First-principles data

Q: What does r2SCAN+rVV10 give for the clean Mo(100) surface after uptake of 5.1 H atoms/nm² (0.79 nm² surface cell) (remark: a rebuilt layer, which a real surface needn't reach; from a provisional projection; r2SCAN+rVV10's magnetism here may be an artefact)?
A: The mean ICOHP for H-Mo pairs where the added H binds to 2 Mo is -2.14 eV and the ⟨ICOBI⟩(H–Mo), added H, CN_Mo = 2 is 0.34.